HSE12s gives the (010) surface of Ta5Ru6Pt (Immm) (10.2 Å film) (remark: doubtful: it includes the strain energy of another functional's geometry) a surface energy of 2.64 J/m2. GGA-PBEsol predicts that the (010) surface plane of ordered Cs0.4Li0.6Br (No. 12) (6.5 Å thick) has a surface energy of 0.18 J/m2. GGA-PBEsol predicts that the (010) surface plane of BiAsS3 (No. 62) (3.8 Å thick) has a surface energy of 0.19 J/m2. GGA-PBEsol predicts that the (11-20) surface plane of BaNiGa2 (No. 166) (10.4 Å thick) has a surface energy of 0.93 J/m2. PET-MAD-S 1.6 (machine-learned potential) predicts that the (100) surface plane of La2Ir2Pt2P3 (No. 119) (6.1 Å thick) has a surface energy of 1.45 J/m2. GGA-PBEsol gives the (100) surface plane of KMnTe2 (No. 119) (8.5 Å thick) a surface energy of 0.27 J/m2. GGA-PBEsol predicts that the (11-20) surface plane of CaLa2Ir (No. 166) (6.2 Å thick) has a surface energy of 0.85 J/m2. r²SCAN+rVV10 gives the (100) surface plane of Cu2AlBS4 (No. 82) (10.1 Å thick) a surface energy of 1.40 J/m2.